{"compound": "an extra Au atom in fluorosilicate glass (SiOF) with 7% F", "system": "charge 0, mean over cells", "method": "r2SCAN meta-GGA", "remark": "the glass is a bond-switching model", "Bader charge of Au (at the start of migration) [e]": 0.03, "net spin moment (at the start of migration) [μB]": 1, "distance from Au to its nearest atom (at the start of migration) [Å]": 3.09, "strain energy of the glass (at the start of migration) [eV]": 0.02}
{"compound": "divanadium nitride", "space_group": "P3̄1m", "system": "Au replacing vanadium (Au_{V})", "method": "r2SCAN meta-GGA", "Bader charge of Au [e]": -0.66, "magnetic moment of Au [μB]": 0, "relaxation volume [Å³]": 7.3, "shortest Au-N distance [Å]": 2.25, "shortest Au-V distance [Å]": 2.60}
{"compound": "N₅Ta₄", "space_group": "I4/m", "system": "Au replacing Ta (Au_{Ta})", "method": "r2SCAN meta-GGA", "Bader charge of Au [e]": 0.24, "magnetic moment of Au [μB]": 0, "relaxation volume [Å³]": 10.7, "shortest Au-N distance [Å]": 1.94}
{"compound": "gold interstitial in amorphous InGaZnO₄", "system": "in the +3 charge state, mean over the most stable site of each cell", "method": "r2SCAN meta-GGA", "remark": "a learned potential made the glass", "Bader charge of Au [e]": 1.14, "net spin moment [μB]": 0.0}